First-principles data

Compound & Symmetry & observed & Theory & Calculated band gap [eV] \\
\hline
CaLa₂S₄ & #122 & CaLa2S4 (Th3P4 type, I-43d): band gap 2.7 eV (powder) & HSE06 & 3.08 \\